Calculated properties

Compound; Space group; Case; experimental value; Functional; Result
vacancy-ordered double perovskite cesium tellurium chloride; -; +1% biaxial strain in the (001) plane; unstrained Cs2TeCl6 (cubic, Fm-3m): density 3.51 g/cm³; DFT (PBEsol); "mass per unit volume 3.514 g/cm3; average nearest-neighbor distance 2.799 Å; smallest first-neighbour distance of chlorine 2.542 Å; longest center-to-vertex distance in the Cl coordination polyhedron 2.547 Å; out-of-plane strain ε⊥ for the (001) orientation -0.846 %"
C3Si; P3m1; -; -; DFT (PBEsol); "mass per unit volume 3.306 g/cm3; average nearest-neighbor distance 1.640 Å; unit cell dimension a 2.815 Å; c 9.389 Å; mean distance between the carbon site and the 4 closest atoms 1.713 Å"
aluminum gallium nitride (Al5Ga2N7); R3m, No. 160; -; -; DFT (PBEsol); "mass per unit volume 4.114 g/cm3; average nearest-neighbor distance 1.899 Å; unit cell dimension a 3.120 Å; c 53.49 Å; mean distance between the aluminum site and the 4 closest atoms 1.901 Å"
arsenic triselenide; R-3m, No. 166; -; As2Se3 (amorphous): density 4.63 g/cm³; PBE+D3(BJ); "mass per unit volume 5.738 g/cm3; average nearest-neighbor distance 2.658 Å; unit cell dimension a 3.772 Å; c 27.25 Å; mean distance between the arsenic site and the 6 closest atoms 2.706 Å"